strontium-doped ZrO2 in the polar Pca2_1 phase, Sr on 3.12% of cation sites with compensating V_O on 1.56% of O sites, (001) epitaxial film, +2% biaxial strain, alloy modeled by one Zr31SrO63 SQS | r2SCAN+rVV10 | volumetric mass density: 5.797 g/cm³ | effective polar-mode frequency: 279 cm⁻¹
cubic LuAl2 in Fd-3m | DFT (PBEsol) (remark: not checked against measurements) | Schottky defect formation energy per formula unit, non-interacting defects: 5.23 eV | antisite pair formation energy (non-interacting defects): 2.99 eV | aluminum vacancy-interstitial pair formation energy, defects far apart: 5.44 eV | lutetium vacancy-interstitial pair formation energy, defects far apart: 7.81 eV
amorphous gallium-zinc oxide (2:1 Ga:Zn), Zn atom (bonded to 4 O; 2.91 Å from the defect) at interstitial H (charge -1; as a hydroxyl; nearest metals Ga at 2.5 Å, Ga at 2.5 Å, Zn at 2.9 Å, Ga at 3.0 Å and Ga at 3.2 Å) | HSE06 on r2SCAN geometries (remark: such values missed their lab check; a learned potential made the glass; metals trap two of the electrons, and in HSE06 such forms are almost never as stable as charge +1; includes a lasting rearrangement of the glass) | ⁶⁷Zn NMR quadrupolar coupling parameter C_Q: -36.9 MHz
a-InGaZnO (In:Ga:Zn = 1:2:1), O atom (bonded to 2 Ga and 1 Zn; to 1 In and 2 Zn without the defect; 3.52 Å from the defect) at interstitial H (charge -1; as a hydroxyl; nearest metals Ga at 2.3 Å, In at 2.4 Å, Ga at 2.6 Å, Zn at 2.6 Å and In at 2.6 Å) | r2SCAN meta-GGA (remark: such values missed their lab check; a learned potential made the glass; metals trap two of the electrons, and in HSE06 such forms are almost never as stable as charge +1; includes a lasting rearrangement of the glass) | ¹⁷O quadrupole coupling C_Q (eQV_zz/h): 5.26 MHz | EFG asymmetry parameter η: 0.32
In-doped ZnO (P63mc, 6.25% of Zn sites substituted, 2.6×10²¹ cm⁻³), periodic dopants in the neutral charge state, lattice vectors of the r2SCAN-relaxed undoped host, spin-orbit effects omitted | HSE06 on r2SCAN geometries (remark: not checked against measurements; the Fermi level is uncertain) | height of the Fermi level above the conduction band bottom: 1.764 eV
wurtzite GaN containing 50 at.% scandium relative to total cations, (0001) film, -1% biaxial strain, one Ga24Sc24N48 SQS, single-domain | DFT-LDA (remark: not checked against measurements) | elastic stiffness C11: 273 GPa | elastic stiffness C12: 160 GPa | elastic stiffness C13: 139 GPa | elastic stiffness C33: 162 GPa | elastic stiffness C44: 75 GPa
free-standing ZrO2 slab (parent phase: tetragonal P42/nmc, orientation: (101), cation layers: 5), Miller indices referred to a 3.6 × 3.6 × 5.2 Å cell, under -1.5% biaxial strain, clean surfaces | r2SCAN+rVV10 (remark: not checked against measurements) | surface formation energy (mean of both faces, relative to the equally strained crystal): 1.36 J/m^2 | E_rel (ref. bulk m-phase, P21/c, at zero strain): 444.6 meV per cation | E_rel of the parent bulk at equal strain (ref. unstrained bulk m-phase, P21/c): 70.7 meV per cation | abs. face-to-face vacuum-level offset: 0.00 eV
InGaZnO4 (R3m) with Al on 11.1% of the Ga sites (1.4×10²¹ cm⁻³), crystal with Ga and Zn in separate layers, periodic array of neutral dopants, at the undoped r2SCAN lattice, no spin-orbit coupling | LAK on r2SCAN geometries (remark: not checked against measurements) | ΔE_VBM (doped minus undoped, host cores aligned): -0.002 eV | retained spectral weight at the valence band maximum (VBM): 99 % | fraction of the valence band edge state on aluminum: 0.1 % | CBM energy of the doped crystal relative to the pristine CBM, after alignment at the host cores: 0.048 eV | spectral weight PKm(k) of the conduction band edge state: 100 % | Al character at the bottom of the conduction band: 1.0 %
zinc-blende GaSb, copper interstitial, growth conditions chosen to minimise the dopant's formation energy, Cu chemical potential -0.02 eV referenced to the element | r2SCAN+rVV10 with HSE06 band edges (remark: an unsure finite-size correction; a lower state may be missing; not checked against measurements) | formation energy (charge +1, Fermi level at VBM): 1.06 eV | E_form (EF at midgap): 1.50 eV
clean ruthenium (0001) surface, full inhibitor layer of methanesulfonic acid (bound by MeSO3H → CH3SO3* + ½ H2), supercell area 1.57 nm², surface density 5.7 molecules per nm² | r2SCAN+rVV10 (remark: this method missed its lab check on layers' densities and losses) | average reaction energy per molecule: -2.10 eV | energy change on re-adsorption of the most loosely bound inhibitor molecule: -1.25 eV
tetragonal (P42/nmc) Hf0.5Zr0.5O2 with Y on 6.25% of the cation sites and compensating vacancies on 1.56% of the O sites, clamped to the polar phase's (111) plane at +1% biaxial strain, in its own lowest orientation, one quasi-random Hf15Zr15Y2O63 cell | DFT (PBEsol) (remark: not checked against measurements; the tetragonal cell is distorted, and is tetragonal only on average) | theoretical energy band gap (counting any defect levels): 4.01 eV
amorphous gallium-zinc oxide (1:5 Ga:Zn), O vacancy (charge +1; the missing O was bonded to 1 Ga and 2 Zn; nearest metals Ga at 1.8 Å, Zn at 1.9 Å, Zn at 2.0 Å, Zn at 3.2 Å and Ga at 3.2 Å) | HSE06 hybrid DFT (remark: not checked against measurements; a learned potential made the glass) | energy with respect to the mean of the two adjacent charge states (positive means this state is never stable): 0.36 eV
β-ZrF4(100), reaction Zr* + 4 F* + 3 C2H6(g) → Zr vacancy + ZrF(C2H5)3(g) + 3 HF(g) at a top Zr atom (originally bonded to 6 F), 1.54 nm² cell | rev-vdW-DF2//r2SCAN+rVV10 (remark: r2SCAN+rVV10 missed its lab check on which materials etch) | energy of the overall reaction per atom removed: 10.02 eV
N2(ads) on Si-precovered Mo(110) with an Si areal density of 16.9 × 10^14 cm⁻², surface cell area 1.12 nm² | RPBE//rev-vdW-DF2 (remark: the same calculation in rev-vdW-DF2 missed its lab check on clean surfaces) | adsorption energy (negative values indicate binding): 0.06 eV
one Sb atom on free-standing monolayer h-BN with a four-atom hole (one N and its three neighbours) whose 6 rim atoms each carry one H | rev-vdW-DF2 on r2SCAN+rVV10 geometries (remark: not checked against measurements; assumes that the spin changes freely) | ΔE‡ for passage through the sheet, relative to the landing site: 2.21 eV
amorphous indium-zinc oxide (1:1 In:Zn), In atom (bonded to 6 O; 3.81 Å from the defect) at an O vacancy holding one H (charge -1; as H on metal; the missing O was bonded to 3 In and 1 Zn; nearest metals In at 1.7 Å, In at 2.3 Å, In at 2.5 Å, In at 2.5 Å and Zn at 3.5 Å) | r2SCAN meta-GGA (remark: such values missed their lab check, which had only other elements; a learned potential made the glass; it may ionize in a larger cell; metals trap two of the electrons, and in HSE06 such forms are almost never as stable as charge +1) | ¹¹⁵In NQCC (C_Q): 230 MHz | EFG asymmetry parameter η: 0.85
the gas-phase ion-pair formation e⁻ + AlF(OH) → Al(OH)⁺ + F⁻ + e⁻ | CCSD(T)//ωB97X-D3(BJ) (remark: not checked against measurements) | 0 K thermochemical threshold energy: 10.25 eV
amorphous phase of InGaZnO4 (270 K/ps quench), O atom (bonded to 1 In, 1 Ga and 2 Zn; 3.76 Å from the defect) at an O vacancy holding one H (charge +1; as H on metal; the missing O was bonded to 2 In and 1 Ga; nearest metals Ga at 1.9 Å, In at 2.1 Å, In at 2.5 Å, Ga at 3.5 Å and In at 3.5 Å) | r2SCAN meta-GGA (remark: such values missed their lab check; a learned potential made the glass) | ¹⁷O quadrupole coupling C_Q (eQV_zz/h): -2.15 MHz | EFG asymmetry parameter η: 0.50
the gas-phase reaction [Ti(NH2)4]2 → 2 Ti(NH2)4 | r2SCAN-D4//PBE0-D3(BJ) (remark: not checked against measurements) | ΔH_diss(298 K): 97.2 kJ mol⁻¹
O interstitial in a TiN(001)-electroded amorphous Ta2O5 stack with 5.2 extra O atoms per nm² of area, interface 1, 1.8 Å from the electrode's surface plane, 8.6×10¹³ /cm² | DFT (PBEsol) (remark: one site in one model; includes a wider rearrangement of the stack; not checked against measurements) | defect formation energy at the electrode Fermi level, referenced to O2 molecules: -1.24 eV
10-cation-layer free-standing (110) slab of NaCl-type MgO (Fm-3m), 5 adsorbed H2O per face in a 2×2 cell (50 Å²) | r2SCAN+rVV10 (remark: this method missed its lab check) | surface formation energy (mean of both faces, relative to the crystal and free H2O at 0 K): -0.68 J/m^2 | average adsorption energy E_ads per H2O molecule, referenced to the clean slab (negative if favourable): -2.095 eV
gaseous AlH(OH)2, name: hydridodihydroxoaluminium | CCSD(T)//ωB97X-D3(BJ) (remark: not checked against measurements) | VIE: 12.02 eV
(-111)-oriented monoclinic HfO2 after surface hydroxylation (2.3 × 10¹⁴ terminal and 2.3 × 10¹⁴ bridging OH groups/cm²), surface O atom (bonded to 2 H and Hf; donating an H bond to O; 0.1 Å above the adsorbate-free surface's top heavy atom) beside reacted hexafluoroacetylacetone (enol) (split into C5HF6O2 (on Hf) and H (on O)), adsorption density 0.76 nm⁻² | r2SCAN on r2SCAN+rVV10 geometries (remark: other products may be lower) | Q_Bader of O (ground state): -1.33 e | Bader charge of O with the core hole (hole charge included): -0.87 e
the first transition state in the aqueous cleavage of the Ge-Cl bond of Ge(OH)3-Cl by acid hydrolysis with H3O⁺, 3 further explicit waters, etchant at 1 mol/L, associative path; at this point: Ge-O forms | ωB97M-V/SMD//B3LYP-D4 | Ge–Cl(leaving group) Wiberg bond index: 0.84 | IAO partial charge of the central Ge: 1.62 e | IAO atomic charge on the departing Cl atom: -0.35 e | WBI(Ge–O, forming): 0.11
a-HfSiO4, reaction Si-O + H2O → Si-OH + H-O of one molecule with one Si-O bond, single site picked for low TS energy, d(Si–O) = 1.59 Å, attacked Si coordination 4 O, leaving O coordination 1 Si + 1 Hf, ∠Si–O–Hf = 117° | r2SCAN+rVV10 (remark: barely checked against measurements; a learned potential made the glass; other bonds change too; probably about 0.2 eV too low, to judge by coupled cluster on molecules; the search is unsure in glasses with a metal; includes the molecule's move from another atom, where it may react more easily; the attacked bond doesn't fully break) | reaction barrier measured from the molecule's most stable state beside the bond: 1.37 eV
gaseous Os(OH)3⁻, singlet, anion of: trihydroxoosmium | ωB97M-V//ωB97X-D3(BJ) (remark: a ground state's spin is unsure) | singlet–triplet splitting ΔEST (triplet minus singlet, no ZPE): 0.10 eV | electronic energy difference E(quintet) − E(singlet): 0.31 eV
gas-phase reaction in which the acetylacetonate complex Ir(acac)(CO)2 oxidatively adds H2 to afford IrH2(acac)(CO)2, acac: acetylacetonate | ωB97X-D3(BJ) | first reactant's Hirshfeld charge on iridium: 0.09 e | length of the H-H bond of the second reactant that undergoes reaction: 0.76 Å | Mayer bond index of the reacting H–H bond of the second reactant: 1.00
non-crystalline RuO2 skin on Ru(0001) carrying 3.8 OH groups per nm² (native oxide of ruthenium, modelled), reaction O-H* + WF6 → O-WF5* + HF, A = 1.57 nm², P = 10 Pa | transition-state theory on rev-vdW-DF2//r2SCAN+rVV10 (remark: this method missed its lab check on sticking probabilities; a lower path may exist; includes a rearrangement of the surface; its electronic state is in doubt; one patch of a glass that a learned potential made; other bonds change too; with estimated vibrations) | log10 of the site-normalised net rate (s⁻¹) at 150 °C, parallel reactions not considered: -0.6 | log10 of the site-normalised net rate (s⁻¹) at 250 °C, parallel reactions not considered: -0.6 | log10 of the site-normalised net rate (s⁻¹) at 350 °C, parallel reactions not considered: -0.5 | log10 of the site-normalised net rate (s⁻¹) at 450 °C, parallel reactions not considered: -0.4
Co(CH3CH(CH2)NC(CH3)NCH(CH3)CH3) adsorbate on the Co(0001) slab | rev-vdW-DF2 | maximum C–N bond distance in the adsorbate: 1.51 Å | intramolecular Co–N bond length of the adsorbed species: 1.93 Å
adsorbed SiH3SiH2 on the silicon-terminated (111) surface of CoSi2 already bearing 3.6 CO per square nanometer, surface cell area 1.12 nm² | optB88-vdW//rev-vdW-DF2 (remark: the same calculation in rev-vdW-DF2 missed its lab check on clean surfaces; a bond is so stretched that an adsorbate may be little more than its pieces) | coverage-induced change in adsorption energy from the clean surface (positive if weaker): 0.43 eV
zircon (ZrSiO4), oxygen vacancy, lowest-energy configuration for each charge state | HSE06 hybrid DFT (remark: the supercell may bias an open shell's anisotropy; not checked against measurements) | sensitivity of the defect formation energy to biaxial tensile strain in the (001) plane, charge state -1, electron chemical potential at the VBM: -14 meV/% | dE_f/dε for uniaxial stress ∥ [100] (ε > 0 in tension, q = -1, EF = E_VBM, min. over orientations): -37 meV/% | max. dE_f/dε over orientations (uniaxial stress ∥ [100], tensile ε > 0, q = -1, EF = E_VBM): 23 meV/%
amorphous SiO2 with 4.1 OH per nm², band of the umbrella of CH3 bonded to Si (mixed with the rock of CH3 bonded to N; 2 modes per cell) at the reacting site before the step O-H* + O-SiMe2(NMe2)* → (O)2SiMe2* + HNMe2 (earlier: SiMe2(NMe2)2 binds at O-H and loses NMe2 as HNMe2), 1.5 nm² cell | r2SCAN+rVV10 (remark: such values missed their lab check in r2SCAN+rVV10; one small patch, and a learned potential made the glass) | harmonic freq. (intensity-weighted avg.): 1281 cm⁻¹ | harmonic wavenumber ν̃ of the deuterated analogue (D instead of H): 1018 cm⁻¹